Calculated properties

We ran PBEsol on Y2AgCu3 [#99] and found that its lowest zone-center optical phonon frequency (negative if imaginary) is 58.41 cm⁻¹, its ab-plane electron-phonon resistivity at 300 K is 15.24 uOhm cm, its ρ_c (phonon-limited, 300 K) is 25.91 uOhm cm, its electron-phonon coupling parameter is 0.278 and its electronic mean free path at T = 300 K is 9.218 nm.

We ran r2SCAN on BaSrSn2N4 [#82] (+1% strain along the [110] axis, no transverse cell relaxation) and found that its lowest zone-center optical phonon frequency (negative if imaginary) is 102.4 cm⁻¹, its direction-averaged optical dielectric constant is 6.096 and its isotropically averaged refractive index n(λ → ∞) is 2.469.

We ran PET-MAD-S 1.6 (machine-learned potential) on InGaSb2 [#115] (strained +3.6% in shear between [110] and [001]) and found that its lowest zone-center optical phonon frequency (negative if imaginary) is 38.81 cm⁻¹.

When ZrSe2I2 [#12] (ε_biax = +2% in the (001) plane, all other strains zero) is calculated with rVV10, the lowest zone-center optical phonon frequency (negative if imaginary) is 39.85 cm⁻¹.

When In6As5Sb [#115] is calculated with PBEsol, the lowest zone-center optical phonon frequency (negative if imaginary) is 32.72 cm⁻¹, the average κ_L at 300 K is 11.66 W/m·K, the κ_lat ⊥ c at 300 K is 12.60 W/m·K and the isotopically pure lattice thermal conductivity κ_pure at 300 K, averaged over x, y and z is 11.68 W/m·K.

When MgP4O8 [#2] is calculated with MACE-MPA-0 (machine-learned potential), the lowest zone-center optical phonon frequency (negative if imaginary) is -389.4 cm⁻¹.

We ran HSE06 on In4Bi [#164] and found that its lowest zone-center optical phonon frequency (negative if imaginary) is 16.73 cm⁻¹.

We ran LDA on β1-Cu3Al (under uniaxial strain of +2% in the [001] direction) and found that its lowest zone-center optical phonon frequency (negative if imaginary) is 163.6 cm⁻¹.

When TeO3 [R-3c] (-3% biaxial strain in the (0001) plane) is calculated with PBEsol, the lowest zone-center optical phonon frequency (negative if imaginary) is 193.7 cm⁻¹.

We ran PBEsol on AuSbS [#31] and found that its lowest zone-center optical phonon frequency (negative if imaginary) is 10.35 cm⁻¹.

When CoPdAg2In [P3m1] (+2.4% biaxial strain in the (0001) plane, other dimensions held) is calculated with MACE-MPA-0 (machine-learned potential), the lowest zone-center optical phonon frequency (negative if imaginary) is 66.46 cm⁻¹.

We ran PBEsol on SrCu2Sn2 [#12] (under uniaxial strain of -1% in the [001] direction) and found that its lowest zone-center optical phonon frequency (negative if imaginary) is 92.14 cm⁻¹.

When ZrNi5 [#65] is calculated with PET-OMAD-S (machine-learned potential), the lowest zone-center optical phonon frequency (negative if imaginary) is 136.6 cm⁻¹.

When Li2SnO3 (lithium stannate) [#65] is calculated with PET-OMat-S (machine-learned potential), the lowest zone-center optical phonon frequency (negative if imaginary) is 215.0 cm⁻¹.

We ran r2SCAN on In2Ga2P3As [#35] and found that its lowest zone-center optical phonon frequency (negative if imaginary) is 67.80 cm⁻¹, its average κ_L at 300 K is 30.67 W/m·K and its isotopically pure lattice thermal conductivity κ_pure at 300 K, averaged over x, y and z is 31.08 W/m·K.

When TiNbP2 [#164] (lattice fixed to that of TiWP2) is calculated with r2SCAN, the lowest zone-center optical phonon frequency (negative if imaginary) is 223.2 cm⁻¹, the ab-plane electron-phonon resistivity at 300 K is 25.94 uOhm cm, the ρ_c (phonon-limited, 300 K) is 26.49 uOhm cm, the electron-phonon coupling parameter is 0.383 and the electronic mean free path at T = 300 K is 5.022 nm.